A neutral P atom on N's site in clean AlN(10-10) surface (1.23 nm² slab cell) was studied in HSE06-D3(BJ)//r2SCAN+rVV10 (remark: r2SCAN+rVV10 missed its lab check), where its ΔE_seg(L6→L1, the top layer), negative for favourable segregation equals -2.92 eV, its E_seg(6→2), negative = favourable equals -0.84 eV, its segregation energy, 6th atomic layer → 3rd atomic layer (negative = favourable) equals -0.43 eV and its layer-6-to-layer-4 segregation energy, negative values favour segregation equals -0.07 eV.

A neutral Se atom on As's site in clean GaAs(110) surface (1.35 nm² slab cell) was studied in RPBE//r2SCAN+rVV10 (remark: r2SCAN+rVV10 missed its lab check; may include the trapping of the dopant's carrier), where its ΔE_seg(L6→L1, the top layer), negative for favourable segregation equals -0.79 eV, its E_seg(6→2), negative = favourable equals -0.39 eV, its segregation energy, 6th atomic layer → 3rd atomic layer (negative = favourable) equals -0.25 eV and its layer-6-to-layer-4 segregation energy, negative values favour segregation equals -0.19 eV.

Within rev-vdW-DF2//r2SCAN+rVV10, a neutral O atom on P's site in clean GaP(110) surface (1.25 nm² slab cell) (remark: r2SCAN+rVV10 missed its lab check) is found to have a ΔE_seg(L6→L1, the top layer), negative for favourable segregation of -0.96 eV and an E_seg(6→2), negative = favourable of -0.31 eV.

Within rev-vdW-DF2//r2SCAN+rVV10, a neutral Al atom on In's site in clean InAs(110) surface (1.57 nm² slab cell) (remark: r2SCAN+rVV10 missed its lab check) is found to have a ΔE_seg(L6→L1, the top layer), negative for favourable segregation of 0.31 eV, an E_seg(6→2), negative = favourable of 0.02 eV, a segregation energy, 6th atomic layer → 3rd atomic layer (negative = favourable) of -0.01 eV and a layer-6-to-layer-4 segregation energy, negative values favour segregation of 0.00 eV.

Within r2SCAN+rVV10, a neutral Si atom on Ga's site in +3.0% biaxially strained clean GaAs(110) (1.44 nm² slab cell) (remark: this method missed its lab check) is found to have a ΔE_seg(L6→L1, the top layer), negative for favourable segregation of -0.75 eV, an E_seg(6→2), negative = favourable of -0.42 eV and a layer-6-to-layer-4 segregation energy, negative values favour segregation of -0.15 eV.

Within ωB97M-V//r2SCAN+rVV10, a neutral N atom on As's site in clean InAs(110) (1.57 nm² cell) (remark: r2SCAN+rVV10 missed its lab check) is found to have a ΔE_seg(L6→L1, the top layer), negative for favourable segregation of 0.04 eV, an E_seg(6→2), negative = favourable of -0.24 eV, a segregation energy, 6th atomic layer → 3rd atomic layer (negative = favourable) of 0.11 eV and a layer-6-to-layer-4 segregation energy, negative values favour segregation of -0.03 eV.

A neutral S atom on N's site in clean InN(10-10) surface (1.61 nm² slab cell) was studied in rev-vdW-DF2//r2SCAN+rVV10 (remark: r2SCAN+rVV10 missed its lab check; may include the trapping of the dopant's carrier), where its ΔE_seg(L6→L1, the top layer), negative for favourable segregation equals -1.49 eV, its E_seg(6→2), negative = favourable equals 0.13 eV, its segregation energy, 6th atomic layer → 3rd atomic layer (negative = favourable) equals -0.45 eV and its layer-6-to-layer-4 segregation energy, negative values favour segregation equals 0.01 eV.

A neutral Si atom on Al's site in clean AlAs(110) (1.36 nm² cell) was studied in HSE06-D3(BJ)//r2SCAN+rVV10 (remark: r2SCAN+rVV10 missed its lab check; its electronic state is in doubt), where its ΔE_seg(L6→L1, the top layer), negative for favourable segregation equals -0.84 eV, its E_seg(6→2), negative = favourable equals -0.47 eV, its segregation energy, 6th atomic layer → 3rd atomic layer (negative = favourable) equals -0.36 eV and its layer-6-to-layer-4 segregation energy, negative values favour segregation equals -0.25 eV.

A neutral Al atom on In's site in clean InSb(110) surface (1.80 nm² slab cell) was studied in rev-vdW-DF2//r2SCAN+rVV10 (remark: r2SCAN+rVV10 missed its lab check), where its ΔE_seg(L6→L1, the top layer), negative for favourable segregation equals 0.27 eV, its E_seg(6→2), negative = favourable equals 0.02 eV, its segregation energy, 6th atomic layer → 3rd atomic layer (negative = favourable) equals -0.01 eV and its layer-6-to-layer-4 segregation energy, negative values favour segregation equals 0.00 eV.